Calculated properties

| Crystal | Space group | System | Functional | Result |
|---|---|---|---|---|
| triclinic C₁₅H₁₄N₂O₂ | P-1 | - | r2SCAN+rVV10 | theoretical least direct gap 3.62 eV |
| monoclinic IrFe₂Cl₈ | Cm | 193Ir Mössbauer parameters | r2SCAN+rVV10 | isomer shift against Ir metal (Ir) -1.85 mm/s |
| POCl2F | P21/c | - | r2SCAN+rVV10 | nearest neighbours (P–O) 1.46 Å; nearest neighbours (P–F) 1.54 Å; nearest neighbours (P–Cl) 1.98 Å |
| monoclinic Y₄GeTe₄ | C2/m | - | r2SCAN+rVV10 | interband onset 0.70 eV; sunlight absorbed by an opaque piece 64 %; daylight through a 10 nm film 41 %; width of hyperbolic range 0.00 eV; mean interband ε2 from 800 to 2500 nm 4.1 |
| trigonal NpInPbBr₆ | P-31c | - | r2SCAN+rVV10 | net moment 0.00 μB/atom |
| tetragonal Sn₄AuMg₃Ba₂ | P-4m2 | - | r²SCAN | interband ε2 (3 eV) 14; interband ε2 (5 eV) 5.0 |
| orthorhombic PbRa₂F₆ | Immm | - | r²SCAN | electron density of states mass 2.1 m_e; effective density of conduction states at 300 K 7.8e+19 per cm³; distance to the next conduction band 1.01 eV; hole mass 3.6 m_e; hole density of states mass 6.4 m_e; effective density of valence states at 300 K 4.1e+20 per cm³ |
| orthorhombic cesium metaphosphate (CsPO₃) | Pnma | - | r²SCAN | distance to the next valence band 0.00 eV |
| orthorhombic Al₈Ir₂V | Immm | - | r²SCAN | bulk modulus 152 GPa |
| LaMgCu2Ga2 | P-3m1 | - | r²SCAN | mean Bader basin volume (La) 24.0 Å³; mean Bader basin volume (Mg) 5.8 Å³; mean Bader basin volume (Cu) 19.6 Å³; mean Bader basin volume (Ga) 22.0 Å³ |
| monoclinic CuCaP₂O₇ | P2₁/c | - | r²SCAN | bulk modulus 75 GPa |
| monoclinic Al₃Ga₂Sr₂ | C2/m | - | r²SCAN | permittivity at 633 nm (ε1) 3.8; permittivity at 633 nm (ε2) 22 |